Calculated properties

At the r2SCAN level, Ga7Zr3N9 in P3m1 shows a density of 6.34 g/cm3, an E_hull (compound itself excluded from the hull) of 54 meV atom⁻¹, an atomisation energy per atom of 5.18 eV atom⁻¹ and a total density of states (TDOS) at E_F of 0.07 per eV per atom. According to an independent-particle absorption spectrum (r2SCAN+rVV10, shifted to HSE06's gap), MgAl2Se4 in R-3m has a birefringence value (Δn) at λ = 589 nm of 0.079, a n(589 nm) of 2.48 and a computed optical absorption edge minus bandgap of 1.08 eV. At the r2SCAN level, VNb3Lu4O16 in C2 shows a heat of formation of -3.37 eV atom⁻¹. At the r2SCAN level, 3R-copper indium oxide shows a net magnetic moment μ of 0.00 Bohr magnetons per atom. According to r2SCAN+rVV10, KI5O13 in P1 has a density of 4.84 g/cm3 and an E_hull (compound itself excluded from the hull) of 27 meV atom⁻¹. At the r2SCAN+rVV10, averaged at 300 K level, Tl5S2I in P4/mbm shows an average effective mass of holes of 0.35 m_0. According to r2SCAN, for the best-conducting or the mean polarisation, Lu3B2N4 in Immm has a photon energy at which the interband ε_2 reaches 1 for the best-conducting or the mean polarization of 0.35 eV and a lowest plasmon energy for the most conductive or the average polarisation of 15.12 eV. According to r2SCAN, HfGeTe in P4/nmm has a heat of formation of -0.73 eV atom⁻¹.